First-principles data

YbRuIn2 (space group Cmcm) was studied in DFT-PBEsol, where its formation energy equals -0.26 eV per atom.
Cd1 Sb2 (space group P-3m1) was studied in PET-MAD-S 1.6 (machine-learned potential), where its volume equals 28.0 Å³ per atom.
ordered Sn0.5Ge0.5C2 (space group P-3m1) was studied in LAK (remark: doubtful: it includes the strain energy of another functional's geometry), where its formation energy equals 0.79 eV per atom.
Within DFT-PBEsol, Au2 U1 (space group Cmmm) (+2% biaxial strain in the (001) plane) is found to have a density of states within about 0.4 eV of the Fermi level of 1.560 states/eV per atom and a mean in-plane stress, positive in tension of 5.652 GPa.